AlCl3 adsorbed on Si(111) with monolayer OH termination of the top Si atoms, undissociated, 0.87 molecules/nm²
functional: r2SCAN+rVV10
remark: an idealized termination
vacuum energy level shift on adsorption: 1.05 eV